Simulation summary

- orthorhombic Sr3Bi2As2 (space group Fdd2), temperature: 300: PET-OMAD, anharmonic (SCPH), on a structure that the potential relaxed and DFT didn't anharmonicity σ, without zero-point motion, at 300 K by SCPH in a learned potential 0.33
- monoclinic TlBi2Sn2PTe4 (space group Cm), temperature: 300: PET-OMat, anharmonic (SCPH), on a structure that the potential relaxed and DFT didn't anharmonicity σ, without zero-point motion, at 300 K by SCPH in a learned potential 0.37
- MnO (space group Fm-3m), temperature: 300: PET-OMat, anharmonic (SCPH), on a structure that the potential relaxed and DFT didn't anharmonicity σ, without zero-point motion, at 300 K by SCPH in a learned potential 0.25
- cubic barium zirconium oxide, temperature: 300: PET-MAD, anharmonic (SCPH), on a structure that the potential relaxed and DFT didn't anharmonicity σ, without zero-point motion, at 300 K by SCPH in a learned potential 0.20
- trigonal Ag2Mg5Cd3Br18 (space group P321), temperature: 300: PET-OMAD, anharmonic (SCPH), on a structure that the potential relaxed and DFT didn't anharmonicity σ, without zero-point motion, at 300 K by SCPH in a learned potential 0.36